Calculated properties

aluminium nitride (AlN), substitutional boron on the aluminum site neighboring substitutional gallium on the aluminum site (B<sub>Al</sub>–Ga<sub>Al</sub>), charge state +1, C1 symmetry | HSE06 at r2SCAN's lattice | interatomic distance d_B–N from the defect B, averaged over 3 adjacent N atoms 1.523 angstrom